Simulation summary

Al3InSb4 (P-43m, cubic) by r2SCAN+rVV10 → formation enthalpy -0.22 eV/atom
Mn3Si (Fm-3m, cubic) by r2SCAN → shear modulus G 81 GPa, modulus of elasticity in tension 213 GPa
RuSbO4 (I41md) by r2SCAN → maximum magnetic moment on an individual atom 0.56 Bohr magnetons, magnetisation μ0M 0.00 T, E(lowest non-FM order) − E(FM) -13 meV per magnetic atom
C3Sc4 (I-43d, cubic) by HSE06 → atomic volume 13.3 Å3/atom